formula	case	functional	remark	result
diamond (carbon)	Cd on a lattice site (CdC), charge -1, spin 1/2, about C3v symmetry, nucleus: C with 4 C at 1.52 to 1.55 Å, 5.38 Å from the atom with the most spin, mean of 3 alike	PBEsol on HSE06 geometries	a mean over unlike nuclei or directions	isotropic ¹³C hyperfine coupling a 9.94 MHz; axial ¹³C hyperfine coupling b (A∥ = a + 2b) 1.40 MHz; net spin on the atom (in its Voronoi cell) 0.011 electrons
zincblende silicon carbide	defect pair of a B-on-Si substitution and a vacancy on the Si sublattice (BSi–VSi), 3C polytype, charge -1, spin 1, about Cs symmetry, nucleus: C with 3 Si at 1.84 to 1.85 Å, 3.4 Å from the atom with the most spin, mean of 2 alike	HSE06	the ground state is unsure; may be spin-contaminated	isotropic ¹³C hyperfine coupling a 56.6 MHz; axial ¹³C hyperfine coupling b (A∥ = a + 2b) 29.6 MHz; net spin on the atom (in its Voronoi cell) 0.693 electrons; net s spin on the atom (in its PAW sphere) 0.027 electrons; net p spin on the atom (in its PAW sphere) 0.338 electrons